Simulation summary

Co2InNi in I4/mmm, No. 139, (001) biaxial strain, ε∥ = +2.4%, ε⊥ = 0 / DFT (r2SCAN) / density of states N(E) averaged over approximately EF ± 0.2 eV: 0.727 states/eV per atom / average Fermi velocity: 3.723 10⁵ m/s / spin polarisation near the Fermi level: -54.29 % / maximum spin magnetic moment on a single atom: 1.892 μ_B
fluorite-type PtAl2 in Fm-3m / DFT (PBEsol) / density of states N(E) averaged over approximately EF ± 0.2 eV: 0.393 states/eV per atom / average Fermi velocity: 9.940 10⁵ m/s / Hill shear modulus: 41.80 GPa / polycrystalline Young's modulus (Hill): 114.0 GPa / c11: 186.9 GPa / c12: 116.1 GPa
CsCl-type AuLi in Pm-3m, on the lattice of AuZn / PBE+D4 / density of states N(E) averaged over approximately EF ± 0.2 eV: 0.237 states/eV per atom / average Fermi velocity: 11.40 10⁵ m/s / c11: 41.67 GPa / c12: 47.33 GPa / c44: 38.50 GPa
GeSi2Sn in P3m1, No. 156 / revPBE / density of states N(E) averaged over approximately EF ± 0.2 eV: 0.204 states/eV per atom